First-principles data

At the DFT (r2SCAN) level, Pb3SnS4 in C2/m shows a lattice constant a of 13.92 Å, a lattice constant b of 4.197 Å, a lattice constant c of 7.270 Å, a density of 6.896 g/cm³, a mean distance to the nearest neighbour of 2.941 Å and a β of the conventional cell of 100.0 °.